Computed values

compound & space group & system & theory & remark & result \\
\hline
NiAl & Pm-3m & randomly placed Ni atoms on Al sites, 2.8 per 100 lattice sites, or 6% of the Al sites & DFT-PBEsol & - & typical spacing from one aluminum atom to the closest other aluminum atom 2.84 Å; typical shortest Al–Ni distance for each Al atom 2.45 Å; typical spacing from one nickel atom to the closest other nickel atom 2.81 Å \\
CuAl & C2/m & antisite disorder, long-range order parameter 0.76, where 1 is ordered and 0 random & DFT-PBEsol & - & typical spacing from one aluminum atom to the closest other aluminum atom 2.73 Å; typical shortest Al–Cu distance for each Al atom 2.44 Å; typical spacing from one copper atom to the closest other copper atom 2.52 Å \\
AlIr & Pm$\bar{3}$m & anti-site disordering, degree of long-range order η = 0.91, 1 for perfect order, 0 for a random alloy & DFT-PBEsol & a cell changed shape, which a film might not allow & typical spacing from one aluminum atom to the closest other aluminum atom 2.89 Å; typical shortest Al–Ir distance for each Al atom 2.54 Å; typical spacing from one iridium atom to the closest other iridium atom 2.93 Å \\
tantalum nitride (TaN) & P$\bar{6}$m2 & Al randomly substituted for Ta, 6% of Ta sites, equivalent to 2.9 per 100 total lattice sites & DFT-PBEsol & - & typical spacing from one aluminum atom to the closest other aluminum atom 4.63 Å; typical shortest Al–Ta distance for each Al atom 2.84 Å; typical shortest Al–N distance for each Al atom 2.20 Å; typical spacing from one tantalum atom to the closest other tantalum atom 2.86 Å; typical shortest Ta–N distance for each Ta atom 2.20 Å; typical spacing from one nitrogen atom to the closest other nitrogen atom 2.85 Å \\